Computed values

HSE06 run on Mg2IrCuO6 [R3], Ni substituting for Cu, 1 in 4 finished: total spin moment per cell = 1 Bohr magnetons, largest single-site spin moment (m_max) = 1.654 Bohr magnetons
HSE06 run on Ag2Zn2AlGaSe6 [P1, no. 1] finished: mean atomic volume = 24.4 Å3/atom
PBEsol run on Cs2Hg3Se4 [C2/m, no. 12], neutral Cs self-interstitial, calculated in a cell of 36 atoms (remark: doubtful: the moment doesn't fit the electron count, so bands are partly filled on this k-mesh) finished: total spin moment per cell = 0.750 Bohr magnetons, largest single-site spin moment (m_max) = 0.143 Bohr magnetons
PBEsol run on Y3AsS2 [P-3m1, no. 164], (11-20) facet, 3.9 Å thick film finished: surface energy γ = 1.22 J m⁻²
r2SCAN+rVV10 run on Pt5Al3 [Pbam, no. 55], Pd-for-Pt substitution (next to 5 Al and 7 Pt), on 1 of 20 sublattice sites finished: substitution energy = 0.04 eV
PBEsol run on Ba2CdReO6 [Fm-3m] finished: D(E) averaged from about 0.4 eV below to about 0.4 eV above E_F = 0.441 states/eV per atom, spin polarization near E_F = 49.67 %, largest single-site spin moment (m_max) = 0.483 Bohr magnetons
r²SCAN run on double perovskite La2CoPtO6, (0 1 0) facet, 11.6 Å thick film (remark: doubtful) finished: surface energy γ = 1.27 J m⁻²
HISS+SOC run on BaMgSi [Pnma], (010) surface, 11.9 Å film finished: ionisation energy = 3.12 eV
HSE06 run on BeSiP2 [Pmn21] finished: calculated E_g = 0.99 eV
optB88-vdW run on Mg2InN [R-3m, no. 166], (11-20) facet, 4.8 Å thick film (remark: doubtful: it includes the strain energy of another functional's geometry) finished: surface energy γ = 1.32 J m⁻²
OFR2 run on Rh2Al5 [P63/mmc, no. 194], Mg-for-Al substitution (next to 8 Al and 4 Rh), on 1 of 20 sublattice sites (remark: doubtful: it includes the strain energy of another functional's geometry) finished: substitution energy = 0.50 eV
HSE06 run on Heusler ScAg2In, neutral antisite In on the Ag sublattice, calculated in a cell of 64 atoms (remark: doubtful) finished: D(E) averaged from about 0.4 eV below to about 0.4 eV above E_F = 0.317 states/eV per atom
PBEsol run on TlAsTe2 [R3m, no. 160] (remark: doubtful: the gap is so narrow that the bands may be crossed or inverted) finished: calculated smallest valence-to-conduction band gap at the same k-point = 0.408 eV
HSE06 run on Ta2VO6 [P42/mnm, no. 136], Li-for-Ta substitution, on 1 of 8 sublattice sites (remark: not the ground state; doubtful) finished: calculated width of the largest electronic gap close to E_F = 1.781 eV
MS1 run on FrPbBi [Imm2, no. 44], (0 1 0) facet, 10.8 Å thick film finished: ionisation energy = 3.32 eV
PBEsol run on Ti6C5O [C2/m, no. 12] finished: formation energy per atom = -1.28 eV/atom